formula & space group & case & theory & remark & result \\
\hline
breaking of the Si-N bond by H2PO4⁻(aq) in SiN_x modeled as the cluster Si(NHSiH3)(NH2)2-NH2 & - & 3 added explicit waters, c(etchant) = 1 mol/L, along the associative path & r2SCAN-D4/SMD//B3LYP-D4 & this method missed its lab check; ωB97M-V's Si-N barriers are far below those from measured etch rates & Gibbs energy barrier at 25 °C (largest rise from the reactants or any minimum reached first) 25.1 kJ/mol; log10 of the Eyring rate per bond in s⁻¹ (25 °C, 1 mol/L of etchant) 8.4 \\
rutile SnO2 & P42/mnm, tetragonal & Al–Al complex (Al_{Sn}–Al_{Sn}), charge -1, spin 1/2, about Cs symmetry, nucleus: O with 2 Al at 2.11 to 2.16 Å and 1 Sn at 2.21 Å, with the most spin & DD-PBE0 on HSE06 geometries & - & isotropic ¹⁷O hyperfine coupling a -52.9 MHz; axial ¹⁷O hyperfine coupling b (A∥ = a + 2b) -132 MHz; quadrupole coupling eQVzz/h of ¹⁷O -13.7 MHz; net spin on the atom (in its Voronoi cell) 0.907 electrons \\